Computed values

At the GAM level, a neutral Mo vacancy in MoPd$_6$Zn in P4/mmm, tetragonal (32-atom cell, chemical potentials of the pure elements) (remark: doubtful: it includes the strain energy of another functional's geometry) shows a formation energy of 0.71 eV.
At the GGA-PBEsol level, CaRhGa$_3$ in I4mm, tetragonal shows a formation energy from the elements of -0.55 eV per atom.
According to HSE, a neutral H vacancy in CsNa$_2$H$_2$F in Immm, orthorhombic (30-atom host supercell) has a theoretical widest band gap in the vicinity of the Fermi level of 2.211 eV, a theoretical occupied-unoccupied gap of 1.114 eV, a total spin magnetic moment of the cell of 1 Bohr magnetons and a largest local magnetic moment (spin contribution) of 0.019 Bohr magnetons.
At the LDA level, the (110) surface of Pt3Zn2 in P4/mmm (7.9 Å film) (remark: doubtful: it includes the strain energy of another functional's geometry) shows a surface energy γ of 2.40 J m-2.
At the LDA level, N on a lattice site in C in P6/mmm, hexagonal (1/36 substitution) (remark: doubtful) shows a total spin magnetic moment of the cell of 0.323 Bohr magnetons and a largest local magnetic moment (spin contribution) of 0.021 Bohr magnetons.
According to HSE, the (101) surface of NiCuIn4 in P4/mmm (7.1 Å film) has a vacuum work function of 4.08 eV.
At the LDA level, a film, in (100) orientation, of HgTlCl (with a thickness of about 9 Å, orientation given in the ordered crystal's own axes) shows an ionization potential (IP) of 5.45 eV.
According to r²SCAN, a neutral Li interstitial in In5AlSb6 in P3m1 (36-atom cell) has a displacement d$_{max}$ of the most displaced host atom of 0.103 Å.
At the GGA-PBEsol level, Y4ScAlO9 in P21/c shows a CBM effective mass of 0.56 m_0.
At the RS-DDH level, a neutral Sc antisite on the Bi site (site 2 of 2) in NaScBi$_2$O$_6$ in R3, rhombohedral (30-atom host supercell) shows a theoretical widest band gap in the vicinity of the Fermi level of 2.452 eV and a theoretical occupied-unoccupied gap of 2.452 eV.
At the r2SCANh level, ScInCrWO$_8$ in P3m1, trigonal shows a median optical transition energy of 7.676 eV.
According to TM, a neutral Hg vacancy (site 2 of 3) in ordered Hg$_{0.6}$Zn$_{0.4}$Se in Cm, monoclinic (30-atom cell, chemical potentials of the pure elements) (remark: doubtful: it includes the strain energy of another functional's geometry) has a formation energy of 1.74 eV.
According to r2SCAN-L, Cs$_2$Mg$_2$Zn$_6$AsP$_5$ in Fmm2, orthorhombic has a CBM effective mass of 0.26 m_0.
At the AM05 level, Cd substituting for Zn in LiZn2GaS4 in I-42m (1 in 8) (remark: doubtful: it includes the strain energy of another functional's geometry) shows a substitutional energy of 0.22 eV.
At the r²SCAN level, Ni substituting for Au in PtAu2Zn in P4/mmm (1 in 16) shows a substitutional energy of 0.10 eV.
At the SevenNet-0 (machine-learned potential) level, Zr6Sn2Ge in P-62m shows an elastic constant C$_{44}$ of 21.30 GPa, a max. Γ phonon freq. (computed cell) of 229.1 cm-1, a polycrystalline Poisson's ratio ν (Hill average) of 0.409, a polycrystalline longitudinal elastic wave velocity v$_l$ of 4.267 km/s, a polycrystalline transverse sound velocity of 1.675 km/s and a Θ$_D$ (elastic) of 200.4 K.